DFT results

## thortveitite-type Sc2Ge2O7, vanadium replacing germanium, with 25% vanadium
HSE06 hybrid DFT results
lattice constant a: 6.479 Å
lattice parameter b: 8.743 Å
cell parameter along the c axis: 4.970 Å
average distance from the impurity site to the 4 nearest atoms: 1.789 Å
change in average atomic volume: 0.416 %

## Zr3Ti3Ge2Si (P31m, trigonal)
r2SCAN meta-GGA results
lattice constant a: 7.047 Å
cell parameter along the c axis: 3.755 Å

## TiGeTe4 (Cmc21), Sb substituting for Te (site 4 of 4), 1 in 24
r2SCAN+D3(BJ) results
lattice constant a: 3.871 Å
lattice parameter b: 16.02 Å
cell parameter along the c axis: 10.85 Å
average distance from the impurity site to the 3 nearest atoms: 2.845 Å
change in average atomic volume: -0.654 %

## NbTi2SiC4 (P3m1, trigonal), nitrogen replacing carbon (N_C) (next to 3 Si and 1 Ti), site fraction 1/16
r2SCAN meta-GGA results
lattice constant a: 3.258 Å
cell parameter along the c axis: 10.94 Å
average distance from the impurity site to the 4 nearest atoms: 2.017 Å
change in average atomic volume: -0.575 %

## CdIn2GeAs4 (I-42m, tetragonal)
r2SCAN meta-GGA results
lattice constant a: 6.055 Å
cell parameter along the c axis: 11.73 Å

## Nb2Mn3Ge (P63/mmc)
r2SCAN meta-GGA results
lattice constant a: 4.918 Å
cell parameter along the c axis: 8.018 Å
mass density: 8.371 g/cm^3
average nearest-neighbor distance: 2.563 Å
mean separation ⟨d⟩ between germanium and its 6 closest neighbors: 2.480 Å

## Zr5S8 (R-3m), Te substituting for S (4-fold site), 1 in 32
r2SCAN meta-GGA results
remark: doubtful: the cells may differ in a second way, such as a distortion that only some of them made, so their differences needn't come from the stated change
lattice constant a: 7.330 Å
cell parameter along the c axis: 18.17 Å
change in average atomic volume: 2.080 %

## Pb3HfZr2O9 (P3m1), Sr substituting for Pb (site 3 of 3), 1 in 9
r2SCAN meta-GGA results
lattice constant a: 5.878 Å
cell parameter along the c axis: 7.308 Å
average distance from the impurity site to the 3 nearest atoms: 2.626 Å
change in average atomic volume: -0.308 %

## Mg2Cd3HgTe6 (P3m1, trigonal)
r2SCAN meta-GGA results
lattice constant a: 4.622 Å
cell parameter along the c axis: 22.56 Å

## ScTi3, (001)-cut slab, ~9 Å slab cut parallel to the {0001} planes of the hexagonal parent structure
GGA-PBEsol results
lattice constant a: 5.994 Å
lattice parameter b: 10.35 Å
average nearest-neighbor distance: 2.725 Å
out-of-plane distance between the outermost atoms: 7.649 Å

## ScPt6In (P4/mmm, tetragonal), germanium replacing indium (Ge_In), site fraction 1/4
r2SCAN meta-GGA results
lattice constant a: 3.988 Å
cell parameter along the c axis: 7.991 Å
average distance from the impurity site to the 12 nearest atoms: 2.804 Å
change in average atomic volume: -0.764 %

## Rh2Cu2Zn3 (R-3m, rhombohedral)
r2SCAN meta-GGA results
lattice constant a: 4.149 Å
cell parameter along the c axis: 18.15 Å

## HfFePd6 (P63/mmc)
r2SCAN meta-GGA results
lattice constant a: 5.576 Å
cell parameter along the c axis: 9.011 Å

## In2GaAl2As5 (I-4m2, tetragonal)
r2SCAN meta-GGA results
lattice constant a: 4.126 Å
cell parameter along the c axis: 29.33 Å

## Zr4RhCo (I422, tetragonal)
r2SCAN meta-GGA results
lattice constant a: 6.406 Å
cell parameter along the c axis: 5.606 Å

## Y2Ni3B6 (Cmmm, orthorhombic)
r2SCAN meta-GGA results
lattice constant a: 7.703 Å
lattice parameter b: 8.643 Å
cell parameter along the c axis: 3.462 Å
mass density: 6.034 g/cm^3
average nearest-neighbor distance: 2.035 Å
min. internuclear distance: 1.742 Å